Simulation summary

compound, symmetry, case, theory, result
MnPdPtNi, Pmmm, at 4 GPa, DFT (PBE), density of states at the Fermi energy 0.816 states/eV per atom; Fermi-surface average of vF 3.449 10⁵ m/s; spin polarisation near the Fermi level -6.81 %; highest spin moment of any atom 3.606 Bohr magnetons
antiperovskite Sc3InN, -, -, DFT (PBE), density of states at the Fermi energy 0.488 states/eV per atom; GH 80.08 GPa; E_VRH 191.1 GPa; elastic stiffness constant C11 205.6 GPa; elastic stiffness constant C12 52.93 GPa; elastic stiffness constant C44 82.68 GPa